{"formula": "clean α-Al2O3(0001) surface", "case": "Si atom (bonded to 2 F, and to O of the surface) of intact adsorbed SiF2, coverage 0.73 per nm²", "xc": "r2SCAN+rVV10", "remark": "partly dissociated, with a bond stretched by over 18%; at best metastable, as a reacted form is lower", "shortest Si–F bond [Å]": 1.61, "distance from Si to its farthest bonded F neighbor [Å]": 1.89, "bond length between adsorbate Si and surface O [Å]": 1.77, "height h above the top non-H atom of the adsorbate-free slab [Å]": 1.7}